First-principles data

Q: What does HSE06-D3(BJ)//r2SCAN+rVV10 give for the reaction Ga* + 3 F* → Ga vacancy + GaF3(g) at a top Ga atom (originally bonded to 3 F and 2 O) on fluorinated β-Ga2O3(010) with 11.6 F/nm² (1.37 nm² cell) (remark: not checked against measurements; the surface is metastable, as it has a lower form)?
A: The desorption energy of the volatile etch product is 4.35 eV.

Task: estimate the rev-vdW-DF2 result for the reaction HMe-amd* → Me-amd* + H* on Si-terminated MnP-type RhSi(011) (axes b < a < c) (HMe-amd: N,N'-dimethylacetamidine, Me-amd: N,N'-dimethylacetamidinate) (remark: not checked against measurements).
Answer: ΔEr (each adsorbed species calculated separately) -0.14 eV

Q: What does transition-state theory on optB88-vdW//r2SCAN+rVV10 give for the reaction [C5H7O2]* + RuO4 → [C5H7O2]O2RuO2* at a full inhibitor layer of acetylacetone (enol) (bound by Hacac + NH2* → C5H7O2* + NH3; 3.4 per nm²) on amorphous Si3N4 with 4.3 NH2 and 4.3 NH per 100 Å² of surface (1.16 nm² cell, gas at 10 Pa) (remark: not checked against measurements; its edge-sharing tetrahedra may be unusually reactive; one patch of a glass that a learned potential made; the slab has a lower form; with estimated vibrations)?
A: The Arrhenius activation energy at 250 °C, relative to the adsorbed state is 0.18 eV, the decadic logarithm of the rate coefficient in s⁻¹ for reaction out of the adsorbed state at 250 °C is 10.1, the log10 kr (reverse reaction, kr in s⁻¹) at 250 °C is 0.8 and the log10 of the forward rate per site in s⁻¹ at 250 °C, ignoring the reverse reaction is 3.2.

Q: What does HSE06 give for Y on Ca's site in CaF2 in Fm-3m (remark: the host's gap may be too narrow; this method missed its lab check)?
A: The (+/0) level relative to the valence band maximum is 8.85 eV and the (+/0) level's depth below the conduction band minimum is 0.60 eV.

Task: estimate the binary-encounter-Bethe (BEB) theory on Hartree-Fock orbitals with an ωB97M-V threshold result for gaseous TaF4(OtBu) (name: (tert-butoxo)tetrafluorotantalum) (remark: not checked against measurements; Hartree-Fock's electronic state may differ from DFT's).
Answer: maximum total EI cross section 17.5 Å² and peak position of the electron-impact ionization cross section 98 eV

Q: What does scalar-relativistic r2SCAN give for a single gas-phase pair of neutral Ga and W atoms (lowest electronic state found)?
A: The highest occupied orbital eigenvalue εH at 2.4 Å is -4.17 eV.

Task: estimate the HSE06-D3(BJ)//r2SCAN+rVV10 result for the reaction O-H* + GaMe3 → O-GaMe2* + CH4 (first ligand exchange) on α-phase Al2O3(0001) surface after hydroxylation, with an areal density of bridging OH of 15.3 nm⁻² (1.37 nm² cell) (remark: r2SCAN+rVV10 missed its lab check on barriers).
Answer: activation barrier relative to the adsorbed state 1.18 eV, ETS relative to separated reactants -0.06 eV, reverse barrier height with respect to the products in their adsorbed state 1.33 eV and overall barrier height, largest energy difference between any state and a later, higher one, counting desorption 1.18 eV

Task: estimate the HSE06 (relaxed in HSE06) result for O-site vacancy in 2:1 Ga:Zn amorphous oxide (cation atomic ratio) (Fermi level at the conduction band minimum, against ½O2) (remark: a learned potential made the glass; not checked against measurements).
Answer: standard deviation over samples of the lowest formation energy plus long-range migration barrier, charge +2 0.14 eV

Task: estimate the transition-state theory on optB88-vdW//r2SCAN+rVV10 result for MoCl5 adsorbed on a full inhibitor layer of methanethiol (bound by MeSH → CH3S* + ½ H2; 7.8 per nm²) on clean Mo(110) (1.54 nm² cell, gas at 10 Pa) (remark: not checked against measurements; each molecule is taken to wait as the bound ion; the adsorbed precursor is ionized, so this holds only at about one per cell; with estimated vibrations).
Answer: log10(θ) at adsorption-desorption equilibrium for the intact molecule, 400 °C, reactions ignored 0.0

Task: estimate the LDA on r2SCAN+rVV10 geometries result for the (11-20)-plane 180° domain wall of wz-GaP (the armchair inversion boundary, at -3% biaxial strain across the polar axis) (remark: not checked against measurements).
Answer: DW energy 366.9 mJ/m² and domain-wall migration barrier per unit area 349.0 mJ/m²

Task: estimate the r2SCAN+rVV10 result for C on Mo's site in 2H-MoSe2 in P63/mmc (remark: the spin is unsure).
Answer: number of unpaired spins in charge state +1 1, number of unpaired spins in charge state -1 1, number of unpaired spins in charge state -2 0.0, C local moment for q = +1 (PAW sphere) 0.00 μ_B and C local moment for q = -1 (PAW sphere) 0.01 μ_B

Task: estimate the rev-vdW-DF2 result for the band of the Si-O stretch of OH bonded to Si (mixed with the bend of OH bonded to Si; one mode per cell) at the reacting site after the step Hf-O-H* + SiH3(NiPr2) → Hf-O-SiH3* + HNiPr2 (earlier: HfCl4 binds at O-H and loses Cl as HCl, then H2O replaces the grafted group's Cl with OH, releasing HCl (three times)) on SiO2(101) (α-cristobalite, 4.9 single silanols/nm²) (1.6 nm² cell) (remark: not checked against measurements; the product may have lower forms).
Answer: IR intensity per cell from the dynamic dipole normal to the surface 19 km/mol

Q: What does LDA give for titanium-doped Hf0.5Zr0.5O2, antipolar orthorhombic phase (Pbca), dopant concentration 6.25% of cation sites (clamped to the polar phase's (001) plane at -3% biaxial strain, in its own lowest orientation, one quasi-random Hf15Zr15Ti2O64 cell) (remark: not checked against measurements)?
A: The minimum pseudocubic lattice parameter is 4.827 angstrom, the second-longest pseudocubic lattice parameter is 5.030 angstrom and the longest pseudocubic lattice parameter is 5.218 angstrom.

Q: What does HSE06 give for an N dangling bond (backed by two Si and one Al) with Se in place of the N near the interface of Si3N4 on the polar faces of Al0.25Ga0.75N (1.1 Å into the amorphous Si3N4 from interface 1, the metal face, (0001), of Al0.25Ga0.75N against Si3N4) (remark: one site in one model; not checked against measurements)?
A: The passivation reaction energy (negative if exothermic) exchanging atoms with trigonal Se and N2 molecules (Fermi level at mid-gap of Al0.25Ga0.75N) is 0.58 eV.

Q: What does PBEsol ΔSCF on r2SCAN+rVV10 geometries give for a C atom (in C2H5O; bonded to 3 H and C) of reacted EtOH (split into C2H5O (on Ga) and H (on N)) on clean GaN(10-10) (coverage 1.01 per nm²) (remark: its lab check passed, but had no case like this; other products may be lower)?
A: The C 1s core-electron binding energy (CEBE) from the adsorbate-free substrate's vacuum level on a scale anchored to one measured line is 289.42 eV.

Q: What does HSE06 give for a Zr atom (bonded to 5 O at 2.04 to 2.48 Å; 2.5 Å from the defect's centre; 2.0 Å into the amorphous ZrO2 from the interface) at an O vacancy (charge 0; 3.1 Å into the amorphous ZrO2 from the interface) in a stack of amorphous Al2O3 capped with amorphous ZrO2 (remark: one small model of the interface; includes a wider rearrangement of the stack)?
A: The ground-state intrinsic atomic orbital (IAO) charge on the zirconium atom is 1.14 e.